Simulation summary

Calculations on an ordered monolayer of the carboxylic acid C12H25NO2 (R-COOH → RCOO* + ½ H2, R = 11-aminoundecyl) on adsorbate-free Cu(111) surface (3.64 molecules per nm², 1 per cell) with rev-vdW-DF2 yield a number of gauche bonds in the tails of 0 per cell, a mean number of bonds to the surface of 2 per molecule and a mean bond length from the molecule's O to the surface's Cu of 1.99 Å.